{"compound": "Zr2ZnC", "system": "slab model of the (001) surface, thickness: approx. 9 Å, indexing: ordered cell, substitution: Hg for outermost Zn", "method": "r2SCAN", "density of states within about 0.2 eV of the Fermi level [states/eV per atom]": 0.512}
{"compound": "cubic TaRhCuGa", "space_group": "F-43m", "system": "(110) surface, film 6.5 angstroms in thickness", "method": "optB88-vdW", "work function [eV]": 4.8}